Simulation summary

* bare Cu(111), ordered monolayer of the phosphonic acid C6H6F9O3P (R-PO(OH)2 → RPO3H* + ½ H2, R = 1H,1H,2H,2H-perfluorohexyl): rev-vdW-DF2 (remark: this kind of calculation missed its lab check) packing density with the lowest energy per molecule (out of 2.6, 3.04 and 3.64) 3.64 molecules/nm²
* bare (-111) surface of the monoclinic polymorph of HfO2, ordered monolayer of the phosphonic acid C18H39O3P (R-PO(OH)2 → RPO3H* + H*, R = octadecyl, H* on a surface anion): BEEF-vdW on rev-vdW-DF2 geometries (remark: this kind of calculation missed its lab check; at one density or more, a proton has passed between the heads, so the equation gives their average form; at one density or more, protons moved, so the layer isn't quite the equation's product) packing density with the lowest energy per molecule (out of 2.29 and 4.58) 2.29 molecules/nm²
* pristine (111) face of Cu2O, ordered monolayer of the carboxylic acid C12H24O2 (R-COOH → RCOO* + H*, R = undecyl, H* on a surface anion): rev-vdW-DF2 (remark: this kind of calculation missed its lab check; a non-stoichiometric surface may be more stable; at one density or more, not every molecule is bonded to the surface; at one density or more, protons moved, so the layer isn't quite the equation's product; at one density or more, includes a rearrangement of the surface) packing density with the lowest energy per molecule (out of 3.23 and 4.84) 3.23 molecules/nm²
* bare α-Al2O3(0001), ordered monolayer of the amine C12H27N (R-NH2 → RNH2*, R = dodecyl): optB88-vdW on rev-vdW-DF2 geometries (remark: this kind of calculation missed its lab check) packing density with the lowest energy per molecule (out of 2.56, 3.41 and 5.11) 2.56 molecules/nm²